{"formula": "gas-phase ion-pair formation e⁻ + HfCpMe3 → HfCpMe2⁺ + CH3⁻ + e⁻", "xc": "ωB97M-V//ωB97X-D3(BJ)", "remark": "not checked against measurements", "thermochemical threshold at 0 K [eV]": 9.30}
{"formula": "gas-phase dissociative ionization e⁻ + Hguan → (CH3)2NC(NH)NCH(CH3)2⁺ (rearranged) + iPr + 2 e⁻", "case": "parent molecule: N,N'-diisopropyl-N'',N''-dimethylguanidine", "xc": "B2GP-PLYP-D3(BJ)//ωB97X-D3(BJ)", "remark": "this method's mean absolute error is over its lab check's limit", "thermochemical threshold at 0 K [eV]": 8.68}
{"formula": "gas-phase ion-pair formation e⁻ + BH(NHMe)2 → BH(NHMe)⁻ + NHMe⁺ (rearranged) + e⁻", "xc": "ωB97M-V//ωB97X-D3(BJ)", "remark": "not checked against measurements", "thermochemical threshold at 0 K [eV]": 11.25}
{"formula": "dissociative electron attachment to gas-phase SnH2(OH)2 forming OH⁻ and SnH2(OH)", "xc": "r2SCAN-D4//ωB97X-D3(BJ)", "remark": "not checked against measurements", "thermochemical threshold at 0 K [eV]": 2.17}